DFT results

We ran r²SCAN on an In atom (bonded to 5 O; 2.66 Å from the defect) at interstitial H (charge -1; as a hydroxyl; nearest metals Ga at 2.4 Å, In at 2.7 Å, In at 2.7 Å, In at 2.9 Å and In at 3.1 Å) in amorphous indium gallium zinc oxide with an atomic ratio of In:Ga:Zn = 4:1:1 (remark: such values missed their lab check, which had only other elements; a learned potential made the glass; metals trap two of the electrons, and in HSE06 such forms are almost never as stable as charge +1; includes a lasting rearrangement of the glass) and found that its quadrupole coupling C_Q of ¹¹⁵In is 374 MHz and its field-gradient asymmetry η is 0.70.
When an O atom (bonded to 3 Ga; 2.74 Å from the defect) at an O vacancy (charge +2; the missing O was bonded to 3 Ga; nearest metals Ga at 1.6 Å, Ga at 2.5 Å, Ga at 2.7 Å, Ga at 3.2 Å and Ga at 3.3 Å) in Ga2O3 in the amorphous state is calculated with LAK on r2SCAN geometries (remark: such values missed their lab check; a learned potential made the glass), the quadrupole coupling C_Q of ¹⁷O is 2.40 MHz.
We ran PBEsol ΔSCF on r2SCAN+rVV10 geometries on an S atom (bonded to 3 Ru of the surface) of adsorbed atomic S on Ru(0001) with a quarter monolayer of atomic oxygen adsorbed at hcp hollows in a (2×2) arrangement (0.99 nm⁻² coverage) and found that its core-level S 2p3/2 binding energy (from the Fermi level, calibrated to one measured line) is 161.65 eV.
When a P vacancy near the interface of pseudomorphic In0.5Ga0.5P on GaAs(001) (3.5 Å into the In0.5Ga0.5P from interface 1, at a site bonded to 2 Ga + 2 In) is calculated with HISS (remark: one site in one model; includes a wider rearrangement of the stack; not converged with the cell's size; the same calculation in HSE06 missed its lab check), the effective correlation energy U (charge -2) is -0.04 eV.
When diamond(100)-(2×1) with one H per dimer atom, HF coverage 3.0 nm⁻² (1.01 nm² surface cell) is calculated with r2SCAN+rVV10 (remark: a rebuilt layer, which a real surface needn't reach), the mean Bader charge before the modification (surface C bonded to 1 F of the added atoms) is 0.01 e, the mean Bader charge after the modification (surface C bonded to 1 F of the added atoms) is 0.42 e, the mean length of the intact back bonds to C before the modification (surface C bonded to 1 F of the added atoms) is 1.566 Å and the mean length of the intact back bonds to C after the modification (surface C bonded to 1 F of the added atoms) is 1.560 Å.
We ran PBE0-D3(BJ)/SMD//B3LYP-D4 on the aqueous cleavage of the Sn-O bond of Sn(CH3)(OH)2-OSn(OH)2CH3 (a cluster model of a tin-oxo resist) by F⁻ (3 further explicit waters, etchant at 1 mol/L, a path on which the metal first binds the new group) (remark: this method missed its lab check; includes the metal's uptake of water; the metal may hold too few waters; forms with a further bridge, which can be much lower, were left out) and found that its Gibbs energy of the reactant complex relative to the separated reactants (25 °C) is 7.1 kJ/mol and its Gibbs energy of the product complex relative to the separated reactants (25 °C) is -5.1 kJ/mol.
When a Re adatom on Au(111) is calculated with transition-state theory on r2SCAN+rVV10 (remark: this method missed its lab check on barriers; the prefactor is assumed, and may be tenfold off), the rate per path of exchange with a surface atom (25 °C) is 20000 s⁻¹, the rate per path of exchange with a surface atom (100 °C) is 820000 s⁻¹, the rate per path of exchange with a surface atom (250 °C) is 5.5e+07 s⁻¹ and the rate per path of exchange with a surface atom (400 °C) is 5.7e+08 s⁻¹.
We ran RPBE on r2SCAN geometries on Ni on N's site in Ta4N5 (I4/m) (the lowest of the inequivalent sites, rich limits set by the pure elements or spontaneous vacancies, ignoring other compounds) (remark: not checked against measurements) and found that its solution energy (Ta-rich, Ni from bulk Ni) is 0.99 eV and its solution energy (N-rich, Ni from bulk Ni) is 2.40 eV.